Simulation summary

triclinic C$_{16}$H$_{14}$N$_{2}$NiO$_{5}$ (P$\bar{1}$)
functional: r²SCAN+rVV10
principal EFG component V$_{zz}$ at the Ni site: 3.89 ×10²¹ V/m²
η of the EFG at Ni: 0.71
Ni quadrupolar coupling magnitude: 15.2 MHz
maximum nickel nuclear quadrupole resonance (NQR) frequency: 8.24 MHz

tetragonal NiPdPt$_{4}$ (P4/mmm)
functional: r2SCAN
principal EFG component V$_{zz}$ at the Ni site: 2.14 ×10²¹ V/m²
η of the EFG at Ni: 0.00
Ni quadrupolar coupling magnitude: 8.37 MHz
maximum nickel nuclear quadrupole resonance (NQR) frequency: 4.19 MHz

tetragonal Ti$_{4}$TaIn$_{3}$ (I4/mmm)
functional: r2SCAN
principal EFG component V$_{zz}$ at the Ti site: -3.12 ×10²¹ V/m²
η of the EFG at Ti: 0.34
Ti quadrupolar coupling magnitude: 18.6 MHz
maximum titanium nuclear quadrupole resonance (NQR) frequency: 3.94 MHz
principal EFG component V$_{zz}$ at the Ta site: 5.46 ×10²¹ V/m²
η of the EFG at Ta: 0.00

gillespite II (BaFeSi$_{4}$O$_{10}$)
functional: r²SCAN+U
principal EFG component V$_{zz}$ at the Ba site: 13.7 ×10²¹ V/m²
η of the EFG at Ba: 0.86
Ba quadrupolar coupling magnitude: 78.1 MHz
maximum barium nuclear quadrupole resonance (NQR) frequency: 43.6 MHz
principal EFG component V$_{zz}$ at the Fe site: 2.95 ×10²¹ V/m²
η of the EFG at Fe: 0.09